Calculated properties

hybrid DFT (HSE06) gives YPd in Cmcm (+2.4% uniaxial strain along [010]) (remark: without LO-TO splitting) an ω_max(Γ) of 159 cm-1.
hybrid DFT (HSE06) gives cubic Al1 Cu1 Rh2 in Fm3̄m a lowest zone-center optical phonon frequency (negative if imaginary) of 192.9 cm-1.
PET-MAD-S 1.6 (machine-learned potential) gives CdHgTe2 in P-4m2 (2 + 2 superlattice) a directionally averaged lattice thermal conductivity κL at room temperature of 1.414 W/m-K, a κ_lat ⊥ c at room temperature of 1.414 W/m-K, a lattice thermal conductivity κL along c at room temperature of 1.413 W/m-K and an average lattice thermal conductivity of the isotopically pure crystal at room temperature of 1.419 W/m-K.
SevenNet-l3i5 (machine-learned potential) gives rhombohedral Al4 In1 N2 P3 in R3m ((101̄0) biaxial strain, ε = +3%) an E(ε) − E(0) of 13.04 meV atom⁻¹ and a half-trace of the in-plane stress tensor (compression negative) of 4.053 GPa.